DFT results

[DFT-r2SCAN] SrBr2·H2O (Pnma) (remark: without LO-TO splitting): highest Γ-point phonon frequency = 3690 cm⁻¹
[DFT-r2SCAN] YSb3O9 (P21/m) (remark: without LO-TO splitting): highest Γ-point phonon frequency = 863 cm⁻¹
[DFT-r2SCAN] Sr(OH)Cl (P63mc) (remark: without LO-TO splitting): highest Γ-point phonon frequency = 3769 cm⁻¹
[DFT-r2SCAN] Ca2TiO4 (Fddd) (remark: without LO-TO splitting): highest Γ-point phonon frequency = 778 cm⁻¹
[DFT-r2SCAN] NaLiB2N2H10 (P-1) (remark: without LO-TO splitting): highest Γ-point phonon frequency = 3532 cm⁻¹
[DFT-r2SCAN] BaTa2O6 (Pmma) (remark: has imaginary modes; without LO-TO splitting): highest Γ-point phonon frequency = 879 cm⁻¹
[r²SCAN+rVV10] Ga4TeSe3 (P63mc) (remark: without LO-TO splitting): highest Γ-point phonon frequency = 303 cm⁻¹
[DFT-r2SCAN] Ru2TiGe (Fm-3m) (remark: without LO-TO splitting): highest Γ-point phonon frequency = 251 cm⁻¹
[DFT-r2SCAN] SnRuSbO6 (P42nm) (remark: without LO-TO splitting): highest Γ-point phonon frequency = 756 cm⁻¹
[DFT-r2SCAN] Ti6Ru7Al16 (Fm-3m) (remark: has imaginary modes; without LO-TO splitting): highest Γ-point phonon frequency = 401 cm⁻¹
[r²SCAN+U] FeScIrO6 (P-31c) (remark: without LO-TO splitting): highest Γ-point phonon frequency = 703 cm⁻¹
[r²SCAN+U] BaMnF4 (Cmc21) (remark: without LO-TO splitting): highest Γ-point phonon frequency = 447 cm⁻¹